Simulation summary

According to RPBE + transition-state theory with r2SCAN vibrations, V_Zr-V_Si divacancy in SiZr2 [#140] (remark: the same calculation in r2SCAN missed its lab check on diffusion in compounds; its lowest form is 2 × Si vacancy plus Si on Zr's site; a lower path may exist) has a log10 of the defect diffusivity in the basal plane in cm²/s at 300 °C of -15.2.
At the PBEsol + transition-state theory with r2SCAN vibrations level, substitutional Si on the V sublattice paired with a single V vacancy in Si2V [#180] (remark: the same calculation in r2SCAN missed its lab check on diffusion in compounds; a lower path may exist) shows a base-10 logarithm of the c-axis defect diffusivity in cm²/s at 300 °C of -40.5.
At the RPBE + transition-state theory with r2SCAN vibrations level, Al vacancy in Os2Al3 [I4/mmm] (remark: the same calculation in r2SCAN missed its lab check on diffusion in compounds; uses lower magnetic states in which it wasn't relaxed) shows a log10 of the defect diffusivity in the basal plane in cm²/s at 300 °C of -10.3.
At the r2SCAN + transition-state theory with r2SCAN vibrations level, Ca on Si's site paired with one Si vacancy in CaSi [Cmcm] (remark: this method missed its lab check on diffusion in compounds; uses lower magnetic states in which it wasn't relaxed) shows a base-10 logarithm of the c-axis defect diffusivity in cm²/s at 300 °C of -16.5.
At the RPBE + transition-state theory with r2SCAN vibrations level, the Si adatom on the Pd/Si-terminated (10-10) surface of Fe2P-type Pd2Si (lowest-energy termination, no surface reconstruction) (remark: the same calculation in r2SCAN missed its lab check on pure metals' adatoms; the vibrations may not be converged with the k-points; the crystal distorts easily, so it may depend on the cell; may be far off, as the crystal is nearly unstable) shows a log10 of the defect diffusivity along [001] in cm²/s at 300 °C of -8.1, a log10 of the mass-transfer surface diffusivity δ_s·D_s in cm^3/s along [001] at 100 °C, stoichiometric composition of -29.9, a log10 of the mass-transfer surface diffusivity δ_s·D_s in cm^3/s along [001] at 300 °C, stoichiometric composition of -23.5 and a log10 of the mass-transfer surface diffusivity δ_s·D_s in cm^3/s along [001] at 400 °C, stoichiometric composition of -21.8.
At the RPBE + transition-state theory with r2SCAN vibrations level, Si surface vacancy on C49 ZrSi2(130) (Si-terminated) (lowest-energy termination, no surface reconstruction) (remark: the same calculation in r2SCAN missed its lab check on pure metals' adatoms; this ideal face wouldn't be stable in equilibrium) shows a log10 of the defect diffusivity along [001] in cm²/s at 300 °C of -4.4.
According to r2SCAN + transition-state theory with r2SCAN vibrations, the Ni vacancy on Ni/Si-terminated δ-Ni2Si(001) (lowest-energy termination, no surface reconstruction) (remark: this method missed its lab check on pure metals' adatoms; a lower form of the defect may exist; this ideal face wouldn't be stable in equilibrium) has a log10 of the defect diffusivity along [010] in cm²/s at 300 °C of -9.7, a log10 of the mass-transfer surface diffusivity δ_s·D_s in cm^3/s along [010] at 100 °C, stoichiometric composition of -28.3, a log10 of the mass-transfer surface diffusivity δ_s·D_s in cm^3/s along [010] at 300 °C, stoichiometric composition of -22.2 and a log10 of the mass-transfer surface diffusivity δ_s·D_s in cm^3/s along [010] at 400 °C, stoichiometric composition of -20.5.
According to PBEsol + transition-state theory with r2SCAN vibrations, the La vacancy on La-terminated C15 Al2La(331) (ideal cut, lowest-energy termination) (remark: the same calculation in r2SCAN missed its lab check on pure metals' adatoms; this ideal face wouldn't be stable in equilibrium) has a log10 of the defect diffusivity along [-110] in cm²/s at 300 °C of -20.4, a log10 of the mass-transfer surface diffusivity δ_s·D_s in cm^3/s along [-110] at 100 °C, stoichiometric composition of -50.3, a log10 of the mass-transfer surface diffusivity δ_s·D_s in cm^3/s along [-110] at 300 °C, stoichiometric composition of -36.4 and a log10 of the mass-transfer surface diffusivity δ_s·D_s in cm^3/s along [-110] at 400 °C, stoichiometric composition of -32.6.
According to RPBE + transition-state theory with r2SCAN vibrations, the Si adatom on the Si termination of B20-RhSi(110) (lowest-energy termination, no surface reconstruction) (remark: the same calculation in r2SCAN missed its lab check on pure metals' adatoms) has a log10 of the defect diffusion coefficient in cm²/s at 300 °C perpendicular to [001] of -8.8, a log10 [δ_sD_s (cm³/s)] across [001], 100 °C, stoichiometric compound of -29.0, a log10 [δ_sD_s (cm³/s)] across [001], 300 °C, stoichiometric compound of -22.1 and a log10 [δ_sD_s (cm³/s)] across [001], 400 °C, stoichiometric compound of -20.1.
At the RPBE + transition-state theory with r2SCAN vibrations level, V_Lu-V_Si divacancy in LuSi [#63] (remark: the same calculation in r2SCAN missed its lab check on diffusion in compounds) shows a base-10 logarithm of the c-axis defect diffusivity in cm²/s at 300 °C of -12.4.
According to r2SCAN + transition-state theory with r2SCAN vibrations, a V_Al center in Al3Cu2 [#164] (remark: this method missed its lab check on diffusion in compounds; its lowest form is Cu vacancy plus Cu on Al's site) has a base-10 logarithm of the c-axis defect diffusivity in cm²/s at 300 °C of -10.2.
According to PBEsol + transition-state theory with r2SCAN vibrations, Ta on Si's site paired with one Si vacancy in Ta2Si [I4/mcm] (remark: the same calculation in r2SCAN missed its lab check on diffusion in compounds; a lower path may exist) has a log10 of the defect diffusivity in the basal plane in cm²/s at 300 °C of -54.7.
At the PBEsol + transition-state theory with r2SCAN vibrations level, a V_Si center in SiTi [#62] (remark: the same calculation in r2SCAN missed its lab check on diffusion in compounds) shows a log10(D_defect,b / cm² s⁻¹) at 300 °C of -8.5.
At the RPBE + transition-state theory with r2SCAN vibrations level, V_Al-V_Ti divacancy in Al3Ti [#139] (tetragonal D0_22-ordered, space group I4/mmm (No. 139)) (remark: the same calculation in r2SCAN missed its lab check on diffusion in compounds; a lower path may exist) shows a base-10 logarithm of the c-axis defect diffusivity in cm²/s at 300 °C of -18.9.
According to r2SCAN + transition-state theory with r2SCAN vibrations, the Si adatom on TiSi2(111) (C54 structure, Si termination) (ideal cut, with a the shortest axis and c the longest) (remark: this method missed its lab check on pure metals' adatoms; another, rearranged cut of this plane is lower; the path runs obliquely to this direction) has a log10 of the defect diffusivity along [-110] in cm²/s at 300 °C of -8.2, a log10 of the mass-transfer surface diffusivity δ_s·D_s in cm^3/s along [-110] at 100 °C, stoichiometric composition of -24.5, a log10 of the mass-transfer surface diffusivity δ_s·D_s in cm^3/s along [-110] at 300 °C, stoichiometric composition of -19.3 and a log10 of the mass-transfer surface diffusivity δ_s·D_s in cm^3/s along [-110] at 400 °C, stoichiometric composition of -17.9.
According to PBEsol + transition-state theory with r2SCAN vibrations, the W surface vacancy on bcc W(310) (unreconstructed surface) (remark: the same calculation in r2SCAN missed its lab check on pure metals' adatoms) has a log10 of the defect diffusion coefficient in cm²/s at 300 °C perpendicular to [001] of -24.7, a log10 of the surface diffusivity δD_s perpendicular to [001] in cm³/s at 100 °C of -49.8, a log10 of the surface diffusivity δD_s perpendicular to [001] in cm³/s at 300 °C of -35.5 and a log10 of the surface diffusivity δD_s perpendicular to [001] in cm³/s at 400 °C of -31.5.
At the PBEsol + transition-state theory with r2SCAN vibrations level, the Sc atom adsorbed on the mixed Sc–Si termination of CrB-type ScSi(001) (unreconstructed surface) (remark: the same calculation in r2SCAN missed its lab check on pure metals' adatoms; uses lower magnetic states in which it wasn't relaxed) shows a log10 of the defect diffusion coefficient in cm²/s at 300 °C perpendicular to [100] of -18.0, a log10 [δ_sD_s (cm³/s)] across [100], 100 °C, stoichiometric compound of -54.1, a log10 [δ_sD_s (cm³/s)] across [100], 300 °C, stoichiometric compound of -38.3 and a log10 [δ_sD_s (cm³/s)] across [100], 400 °C, stoichiometric compound of -33.9.
According to PBEsol + transition-state theory with r2SCAN vibrations, the Au adatom on Au-terminated fluorite AuAl2(100) (lowest-energy termination, no surface reconstruction) (remark: the same calculation in r2SCAN missed its lab check on pure metals' adatoms; its lowest form is Al vacancy plus Al adatom plus Au adatom; this ideal face wouldn't be stable in equilibrium) has a common logarithm of the diffusion coefficient of the individual defect in cm²/s at 300 °C of -12.0.
At the RPBE + transition-state theory with r2SCAN vibrations level, V_Zr-V_Al divacancy in AlZr [#63] (remark: the same calculation in r2SCAN missed its lab check on diffusion in compounds; a lower path may exist) shows a log10(D_defect,a / cm² s⁻¹) at 300 °C of -9.5.
According to RPBE + transition-state theory with r2SCAN vibrations, an adatom of silicon on the Si-terminated (101) facet of LaSi2 in the ThSi2 structure (unreconstructed surface) (remark: the same calculation in r2SCAN missed its lab check on pure metals' adatoms; its lowest form is Si vacancy plus 2 × Si adatom; a lower path may exist; another, rearranged cut of this plane is lower; this ideal face wouldn't be stable in equilibrium) has a log10 of the defect diffusion coefficient in cm²/s at 300 °C perpendicular to [010] of -14.9.
At the RPBE + transition-state theory with r2SCAN vibrations level, a V_Pd center in PdSi [#62] (remark: the same calculation in r2SCAN missed its lab check on diffusion in compounds; a lower path may exist) shows a log10(D_defect,a / cm² s⁻¹) at 300 °C of -18.4.
According to RPBE + transition-state theory with r2SCAN vibrations, Nb-Si divacancy in NbSi2 [P6222] (remark: the same calculation in r2SCAN missed its lab check on diffusion in compounds; a lower path may exist) has a log10 of the defect diffusivity in the basal plane in cm²/s at 300 °C of -22.3.
According to PBEsol + transition-state theory with r2SCAN vibrations, the Pt adatom on Al/Pt-terminated fluorite PtAl2(110) (unreconstructed surface) (remark: the same calculation in r2SCAN missed its lab check on pure metals' adatoms; this ideal face wouldn't be stable in equilibrium) has a log10 of the defect diffusion coefficient in cm²/s at 300 °C perpendicular to [-110] of -25.7.
At the PBEsol + transition-state theory with r2SCAN vibrations level, Si_Zr-V_Zr pair in SiZr [#63] (remark: the same calculation in r2SCAN missed its lab check on diffusion in compounds; a lower path may exist) shows a log10(D_defect,a / cm² s⁻¹) at 300 °C of -26.2.